[PBE] Sr2HfZrO6 [Pmma] (remark: doubtful: it includes the strain energy of another functional's geometry): energy relative to the C2/m ordering = 0.734 meV per atom
[SevenNet-0 (machine-learned potential)] ordered PbS0.5Te0.5 [C2]: energy relative to the C2/m ordering = 0.602 meV per atom
[LDA] ordered Sn0.5Ge0.5Te [Cm] (remark: doubtful: it includes the strain energy of another functional's geometry): energy relative to the C2/m ordering = -1.733 meV per atom
[LDA] MgZnO2 [C2] (remark: doubtful: it includes the strain energy of another functional's geometry): energy relative to the C2/m ordering = 0.890 meV per atom
[MACE-MPA-0 (machine-learned potential)] SnIn [Fd-3m]: energy relative to the C2/m ordering = 0.924 meV per atom
[LDA] YSc2In2N5 [Cm] (remark: doubtful: it includes the strain energy of another functional's geometry): energy relative to the C2/m ordering = 7.866 meV per atom
[rev-vdW-DF2] MoSeTe [Imm2], Imm2 order with 55% unlike pairs: energy relative to the C2/m ordering = 2.303 meV per atom
[rev-vdW-DF2] ordered Hf0.75Zr0.25Se2 [P-1] (remark: doubtful: it includes the strain energy of another functional's geometry): energy relative to the C2/m ordering = -0.048 meV per atom
[PET-OMAD-S (machine-learned potential)] LaYN2 [P4/mmm]: energy relative to the C2/m ordering = 69.47 meV per atom
[PBE] ordered Cd0.75Zn0.25O [P1] (remark: doubtful: the cells may differ in a second way, such as a distortion that only some of them made, so their differences needn't come from the stated change): energy relative to the C2/m ordering = -9.802 meV per atom
[PBE+D3(BJ)] Na2ZnSnO4 [P-1] (remark: doubtful: it includes the strain energy of another functional's geometry): energy relative to the C2/m ordering = -2.691 meV per atom